Formula	Space group	Functional	Result
LiRhGeO$_4$	Imma, #74	r2SCAN	electron effective mass 0.84 electron masses
Hf$_2$Zr$_3$Zn$_3$	Immm, #71	r2SCAN	interband ε2 (3 eV) 15; interband ε2 (5 eV) 7.6
C$_{15}$H$_{18}$NOP	P2$_1$, #4	r2SCAN+rVV10	volume 9.3 Å³ per atom
CuNiCoF6	C2/c	r2SCAN+U	electrons per atom (filled shells, F 2p) 5.7; band centre from the valence band top (filled shells, F 2p) -4.46 eV
CaCu$_2$GaSi	Imm2, #44	r2SCAN	absorption of a small sphere in water (400 to 700 nm) 17 μm²/μm³; absorption of a small sphere in water (700 to 1350 nm) 6.9 μm²/μm³
Ba3Ti2MoO9	C2/m	r2SCAN+U	field gradient Vzz (Ti) -1.52 ×10²¹ V/m²; field gradient's asymmetry (Ti) 0.02; quadrupole coupling size (Ti) 9.10 MHz; highest NQR line (Ti) 1.95 MHz; field gradient Vzz (Mo) -8.16 ×10²¹ V/m²; field gradient's asymmetry (Mo) 0.01
Ca$_3$Ge	P2$_1$/m, #11	r2SCAN	formation energy -0.43 eV per atom
AgAu$_4$Zn$_{15}$	P4/mmm, #123	r2SCAN	states at the Fermi level 0.23 per eV per atom